Calculated properties

In_Hf in HfO2 (space group #29) (charge -2, spin 1/2, about C1 symmetry, nucleus: Hf with 7 O at 2.03 to 2.29 Å, 3.67 Å from the atom with the most spin) was studied in PBEsol on HSE06 geometries (remark: this charge is never the stable one; the electron may be partly the host's own; the isotropic part lacks core polarization), where its isotropic hyperfine coupling constant of ¹⁷⁷Hf equals 9.61 MHz and its dipolar ¹⁷⁷Hf hyperfine coupling constant T (A∥ = a_iso + 2T) equals -0.49 MHz.